First-principles data

## the gas-phase reaction Ti(NEt2)(OMe)3 → Ti(NEt2)(OMe)2 + OMe
PBE0-D3(BJ) results
R(Ti-O_LG) in the reactant, LG = leaving group: 1.802 Å
total Mayer-Wiberg bond order to the leaving ligand: 0.94
relaxed force constant of the cleaved bond, before cleavage: 344 N/m
Q_Bader(L), L = leaving ligand, reactant geometry: -0.60 e
vertical electronic dissociation energy (unrelaxed fragments): 453 kJ mol⁻¹

## HfF₄ surface with (100) orientation, reaction Hf* + F* + SiH4(g) → HfH* + SiH3F(g) at a top Hf atom (originally bonded to 6 F), 1.52 nm² supercell
r2SCAN+rVV10 results
remark: not checked against measurements
reaction energy of the ligand's uptake: 1.21 eV

## m-zirconia, S incorporated on the O sublattice, 4e Wyckoff site with mixed coordination by zirconium (3) and oxygen (1), ⟨d⟩ = 2.21 Å over all neighbours
HSE results
remark: a charge may not be stable; the host's gap may be too narrow
transition level (−2/0) above E_v: 5.25 eV
transition level (−2/0) below E_c: 0.01 eV

## the gas-phase dissociative electron attachment e⁻ + nHexNH2 → CH3CH2CH2CH2CH2 + CH2NH2⁻, parent molecule: hexylamine
ωB97M-V//ωB97X-D3(BJ) results
remark: not checked against measurements
0 K thermochemical threshold energy: 3.99 eV

## gas-phase dissociation HfCl3(StBu) → HfCl3 + StBu
B2GP-PLYP-D3(BJ)//ωB97X-D3(BJ) results
remark: not checked against measurements
bond dissociation energy at 0 K: 4.09 eV

## elementary step CH₃N(CH₃)CH₂C(CH₃)O* → CH₃CCH₂N(CH₃)CH₃* + O* at the Al/Ni-terminated (110) surface of NiAl
harmonic transition-state theory on optB88-vdW//rev-vdW-DF2 results
remark: the same calculation in rev-vdW-DF2 missed its lab check on barriers
log10 k_fwd (s⁻¹) at 200 °C: 8.2
log10 k_fwd (s⁻¹) at 300 °C: 9.1
log10 k_fwd (s⁻¹) at 400 °C: 9.8
log10 of the reverse rate constant in s⁻¹ at 300 °C, per site at unit coverages: 6.3
log10 of the reactive uptake coefficient per gas-surface collision at T = 300 °C: 0.0

## Al3Li in Pm-3m, Li on Al's site paired with one Al vacancy
r²SCAN results
remark: this method missed its lab check on diffusion in compounds
effective formation energy at 300 °C and exact stoichiometry: 1.11 eV

## gaseous Ru(N2), name: (dinitrogen)ruthenium
ωB97M-V without VV10//ωB97X-D3(BJ) results
electric dipole moment: 2.82 D

## gallium arsenide, As-vacancy pair (As_Ga–V_Ga), charge -1, atom: As with 3 Ga at 2.40 to 2.42 Å, 2.2 Å from the defect
r²SCAN results
QTAIM atomic charge of As in the ground state: -0.52 e
Bader charge difference Δq of As (defective minus pristine crystal): 0.15 e

## TiSi2 in Fddd, Rh on Si's site, with a the shortest axis and c the longest
r²SCAN results
Ω_rel (supercell size: 192 sites): 4.0 Å3
distance from the point-defect atom to the closest silicon atom: 2.51 Å
Q_Bader(Rh), defect atom: -1.02 e

## rhombohedral lanthanum aluminate, H interstitial defect, charge state +1, C1 symmetry
PBEsol at r2SCAN's lattice results
hydrogen–oxygen bond distance in the defect center: 1.006 Å
H···A distance (A = nearest acceptor faced by the defect H, here O): 1.679 Å

## niobium
r2SCAN + Boltzmann transport results
remark: the phonons aren't converged; the mean free path is too short for Boltzmann transport to be reliable
λ_mfp at 295 K, from ρλ/ρ_e-ph: 2.02 nm
current-weighted electron mean free path at 295 K: 2.37 nm

## Al(CH₃)₃F* dissociation into Al(CH₃)₂F* and CH₃* on Mo(321)
harmonic transition-state theory on rev-vdW-DF2 results
remark: this method missed its lab check on barriers; a bond is so stretched that an adsorbate may be little more than its pieces; the barrier may be far too high, as the path may not begin at the reactant's lowest pose; the path may not begin at the reactant's pose
log10 k_fwd (s⁻¹) at 200 °C: 9.4
log10 k_fwd (s⁻¹) at 300 °C: 10.2
log10 k_fwd (s⁻¹) at 400 °C: 10.7

## Ti(NMe2)4 adsorbed on Ge(100)-(2×1), with one Cl on each dimer atom, coverage 0.78 × 10¹⁴ cm⁻², molecular state
HSE06-D3//r2SCAN+rVV10 results
remark: not checked against measurements; the gap nearly closes, so it's sensitive to the cell and method; at best metastable, as a reacted form is lower in r2SCAN+rVV10
adsorbate binding energy E_b (more negative = stronger binding): -0.63 eV

## hydroxylated (1̄11) face of monoclinic-phase HfO₂ with singly coordinated OH at 2.3 nm⁻² and bridging OH at 2.3 nm⁻², band of the Hf-O stretch of OH bonded to two Hf (mixed with the skeletal bend at Hf bonded to three Cl and three O; one mode per cell) at the reacting site before the step O-HfCl3* + H2O → O-HfCl2(OH)* + HCl (earlier: HfCl4 binds at O-H and loses Cl as HCl), 1.3 nm² surface cell
r2SCAN+rVV10 results
remark: less sure, as it couples to atoms that were held
fraction of the band's vibrational character from the assigned motion: 44 %

## bare Ru(0001), reaction Ti(NMe2)4 → Ti(NMe2)3* + NMe2* (Ti(NMe2)4 = tetrakis(dimethylamido)titanium) at a full inhibitor layer of bis(dimethylamino)dimethylsilane (bound by SiMe2(NMe2)2 → SiC6H17N2* + ½ H2; 1.9 per nm²), 1.57 nm² cell, gas at 10 Pa
transition-state theory on optB88-vdW//r2SCAN+rVV10 results
remark: not checked against measurements; a structure isn't fully relaxed; from a constrained structure, not a true saddle; the inhibitors move aside, over an unknown barrier; with estimated vibrations
log10(k/s⁻¹) from the adsorbed state at 250 °C: -17.0

## hydrogen-terminated (100) surface of Si₀.₅Ge₀.₅ (2×1 reconstruction, one H per dimer atom), reaction Si-H* + ZrCl4 → Si-ZrCl3* + HCl (ligand exchange on a hydrogen-ended surface), 1.22 nm² supercell
transition-state theory on rev-vdW-DF2//r2SCAN+rVV10 results
remark: not checked against measurements; one random arrangement of the alloy; the products lie above the transition state
log10(rate/s⁻¹) per free site from the gas at 1 Torr, 100 °C: -13.5
log10(rate/s⁻¹) per free site from the gas at 1 Torr, 200 °C: -10.3
log10(rate/s⁻¹) per free site from the gas at 1 Torr, 300 °C: -8.1
log10(rate/s⁻¹) per free site from the gas at 1 Torr, 400 °C: -6.5
log10 k (s⁻¹) for barrier crossing from the adsorbed state, 100 °C: -7.4
log10 k (s⁻¹) for barrier crossing from the adsorbed state, 200 °C: -3.0

## amorphous multicomponent oxide with In, Ga and Zn cations in a mole ratio of 1:4:1, O atom (of those within 4 Å) whose 1s level changes most at interstitial H (charge -1)
LAK on r2SCAN geometries results
remark: such values missed their lab check; a learned potential made the glass; some sites include a lasting rearrangement of the glass; most sites probably have a lower form
average absolute ¹⁷O quadrupole coupling constant C_Q for 8 sites: 4.88 MHz
¹⁷O C_Q magnitude (min of 8 sites): 3.48 MHz
unsigned ¹⁷O QCC (C_Q), max. over 8 sites: 5.55 MHz
spread (1 s.d.) in the absolute value of the nuclear quadrupole coupling constant C_Q of ¹⁷O among 8 sites: 0.64 MHz

## a proton bound to O at the 180° domain wall on (100) in polar orthorhombic (Pca21) HfO2, with the tetragonal pattern reversed and the polar layers in register, charge +1, defect at (0.25, 0.75, 0.25) of the non-polar parent's cell, 3-fold O site, one defect per 51 Å² of wall
LDA on r2SCAN+rVV10 geometries results
remark: not checked against measurements; uncorrected for its images' field, which can attract the wall
defect–domain-wall binding energy (positive = attractive): 0.346 eV
energy difference between the two domains (absolute value): 0.001 eV

## amorphous SiO₂ film surface with an areal OH density of 4.1/nm², reaction O-[C3H9Si]* + RuCp2 → O-Ru(C5H5)* + [C3H9Si]C5H5 (RuCp2 = bis(cyclopentadienyl)ruthenium) at a full inhibitor layer of (dimethylamino)trimethylsilane (bound by SiMe3(NMe2) + H* → SiC3H9* + C2H7N; 2.8 per nm²), lateral cell area 1.45 nm², under 10 Pa of gas
transition-state theory on HSE06-D3(BJ)//r2SCAN+rVV10 results
remark: not checked against measurements; a higher saddle may lie on the way; one patch of a glass that a learned potential made; the slab has a lower form; with estimated vibrations
base-10 logarithm of the per-site net rate in s⁻¹ at 150 °C, assuming no competing reactions: -46.6
base-10 logarithm of the per-site net rate in s⁻¹ at 250 °C, assuming no competing reactions: -37.8
base-10 logarithm of the per-site net rate in s⁻¹ at 350 °C, assuming no competing reactions: -31.9

## aluminum nitride, C-Li pair (C_N–Li_Al), lowest-energy configuration for each charge state
HSE results
remark: not checked against measurements
thermodynamic transition level ε(-1/-2) relative to the valence band maximum at a hydrostatic volumetric strain of -1.5%: 2.292 eV
thermodynamic transition level ε(-1/-2) relative to the valence band maximum at a hydrostatic volumetric strain of +1.5%: 2.243 eV
(-1/-2) charge transition level above the VBM at -2% biaxial strain in the (001) plane: 2.424 eV
(-1/-2) charge transition level above the VBM at +2% biaxial strain in the (001) plane: 2.082 eV
defect level E(-1/-2) − E_v, uniaxially stressed along [100] to -1% strain: 2.300 eV
defect level E(-1/-2) − E_v, uniaxially stressed along [100] to +1% strain: 2.233 eV

## an extra Y atom in amorphous Si3N4, charge +2, Fermi level at mid-gap, mean over cells' lowest sites
DD-PBE0 on r2SCAN geometries results
remark: not checked against measurements; a learned potential made the glass; the guest binds to a flaw of the glass in some cells; charge or spin leaves the guest in some cells; an electronic state is unsure; the glass settled further in some cells
E_sol vs. isolated Y atom: -4.82 eV

## hydroxylated wurtzite ZnO(0001), with 5.6 bridging OH per nm², surface O atom (bonded to Zn, and to Mo of the adsorbate; accepting an H bond from O; 0.6 Å above the adsorbate-free surface's top heavy atom) beside intact adsorbed MoO2Cl2, coverage 0.92 per nm²
r2SCAN ΔSCF on r2SCAN+rVV10 geometries results
remark: its lab check passed, but had no case like this; the slab has an unscreened polarization field; partly dissociated, with a bond stretched by over 18%; a bond of the surface opens
final-state term of ΔE_B(O 1s) relative to the substrate peak: -0.02 eV

## amorphous InGaZnO4 (cooled at 3 K/ps), In atom (neighbours O at 2.08, 2.22, 2.29, 2.38 and 2.39 Å; H at 1.79 Å; nearest metal Ga at 3.02 Å; 1.79 Å from the defect) at interstitial H (charge -1; as H on metal; nearest metals In at 1.8 Å, Ga at 2.1 Å, Ga at 2.6 Å, Ga at 2.8 Å and Ga at 2.8 Å)
r²SCAN results
remark: such values missed their lab check, which had only other elements; a learned potential made the glass; usually not the lowest form at this charge; includes a lasting rearrangement of the glass
¹¹⁵In quadrupolar coupling constant C_Q: -394 MHz
asymmetry parameter η of the electric field gradient tensor: 0.45

## a Si dangling bond (backed by two N and one O) near the interface of Si2N2O on Si(001), 3.4 Å into the amorphous Si2N2O from interface 2, total charge +1, reaction: Si-H + H on an anion → bare Si + H2
r²SCAN results
remark: one path at one site in one model; the bonds that change differ from those named; the reactants have a lower arrangement; not checked against measurements
forward energy barrier: 0.40 eV
reaction energy (negative = exothermic): -0.33 eV

## non-polar orthorhombic (Pbcn) Hf0.5Zr0.5O2 with Sc on 6.25% of the cation sites and F on 3.12% of the anion sites, stress-free, one quasi-random Hf15Zr15Sc2O62F2 cell
r²SCAN results
remark: not checked against measurements
energy relative to the polar orthorhombic Pca2_1 phase: 53.8 meV per formula unit

## hydrolytic Si–N scission by liquid H2O in a Si(NH₂)₂F-N(SiH₃)₂ cluster representing silicon nitride, associative pathway in pure water, 3 extra explicit H2O
ωB97M-V/C-PCM//B3LYP-D4 results
remark: this method missed its lab check; in ωB97M-V/SMD it lies below a neighboring minimum, so is no barrier from that side
ΔG‡(TS1) vs. separated reactants (Si–O formation, 25 °C): 48.6 kJ mol⁻¹
Gibbs free energy of TS5 (H transfer) relative to the separated reactants at 25 °C: 30.3 kJ mol⁻¹
Gibbs energy of the seventh transition state relative to the separated reactants (Si-N breaks, 25 °C): 24.3 kJ/mol

## Si(100)-(2×1), with one F on each dimer atom, one impact of a neutral 5 eV H atom, incident along the normal, on a line that passes 1.31 Å from Si 2.5 Å below the top and 0.63 Å from Si 3.9 Å below the top, slab at 0 K, depths below the host's highest atom, negative above it
r2SCAN molecular dynamics results
remark: one trajectory, not a mean
projectile depth d(t = 12.5 fs): 0.30 Å
projectile depth d(t = 14.4 fs): 0.93 Å
projectile depth d(t = 21.9 fs): 2.87 Å
projectile depth d(t = 30.6 fs): 0.56 Å
projectile depth d(t = 37.3 fs): -1.31 Å
projectile depth d(t = 46.4 fs): -3.82 Å

## Pca2_1 Hf₀.₅Zr₀.₅O₂ (111) slab in vacuum (5 cation layers), P along c, Hf and Zr ordered on alternate planes, Cl substituted for 1 O per 45 Å² on each face, 2 Cl per O removed
r2SCAN+rVV10 results
remark: not checked against measurements; it may have no barrier to the lower form; only metastable
layer-resolved ECoN, cation layer 1 from the positive (P+) polar surface: 6.1
layer-resolved ECoN, cation layer 2 from the positive (P+) polar surface: 6.5
layer-resolved ECoN, cation layer 3 from the positive (P+) polar surface: 6.6
layer-resolved ECoN, cation layer 4 from the positive (P+) polar surface: 6.4
layer-resolved ECoN, cation layer 5 from the positive (P+) polar surface: 5.7

## Zn(C₂H₅)F* dissociation into ZnF* and C₂H₅* on W(110)
harmonic transition-state theory on rev-vdW-DF2 results
remark: this method missed its lab check on barriers; no saddle, as the path falls straight to the products; further bonds break past the saddle
log10 of the reverse rate constant in s⁻¹ at 300 °C, per site at unit coverages: 7.6
log10 of the reactive uptake coefficient per gas-surface collision at T = 300 °C: 0.0

## clean Cu₂O(111), reaction Cu* + SiCl4(g) → [1 Si in Cu's place, with 3 Cl adsorbed]* + CuCl(g) at a top Cu atom (originally bonded to 1 O), 1.24 nm² supercell
r2SCAN+rVV10 results
remark: not checked against measurements
reaction energy ΔE of the surface conversion: -2.78 eV

## CH₃CCH adsorbate on PtSi(011) with Si termination, indexed with axes b < a < c
RPBE//rev-vdW-DF2 results
remark: the same calculation in rev-vdW-DF2 missed its lab check
adsorption energy ΔE_ads (exothermic negative): -1.69 eV
ΔE_form (ref. CH₄(g) and H₂(g)): 3.28 eV